Simulation summary

We ran GGA-PBEsol on tetragonal ordered Ta0.5Nb0.5W0.5Mo0.5 [P4mm] and found that its elastic tensor component C13 is 170.5 GPa, its elastic tensor component C33 is 401.0 GPa, its elastic tensor component C44 is 69.09 GPa, its free-carrier plasma energy averaged over all directions is 7.937 eV, its intraband plasma energy for polarisation parallel to the basal plane is 7.985 eV and its ħω_p,c is 7.839 eV.
When hexagonal Sc2SbSe [P-6m2] is calculated with GGA-PBEsol, the elastic tensor component C13 is 61.40 GPa, the elastic tensor component C33 is 146.9 GPa, the elastic tensor component C44 is 67.61 GPa, the free-carrier plasma energy averaged over all directions is 3.221 eV, the intraband plasma energy for polarisation parallel to the basal plane is 3.353 eV and the ħω_p,c is 2.937 eV.
We ran GGA-PBEsol on trigonal KIrS2 [P-3m1] and found that its elastic tensor component C13 is 39.56 GPa, its elastic tensor component C33 is 112.3 GPa, its elastic tensor component C44 is 31.36 GPa, its ν (Hill average) is 0.273, its longitudinal sound velocity vl (polycrystalline) is 4.654 km/s and its S-wave velocity of the polycrystalline material is 2.599 km/s.
When Bi3InS6 [R3m] is calculated with rVV10, the elastic tensor component C13 is 22.63 GPa, the elastic tensor component C33 is 41.76 GPa, the elastic tensor component C44 is 13.81 GPa and the ν (Hill average) is 0.328.